Computed values

| Crystal | Space group | Theory | Result |
|---|---|---|---|
| Sr₃Hf₂TiO₉ | #164 | DFT-r2SCAN | hole effective mass in the ab plane 2.0 mₑ; hole mass parallel to the c-axis 2.0 mₑ |
| PtInF₇ | #14 | DFT-r2SCAN | hole effective mass at 23° from the a* axis 12 mₑ; hole effective mass along [010] 15 mₑ; hole effective mass along a direction 3° from [101̄] 20 mₑ |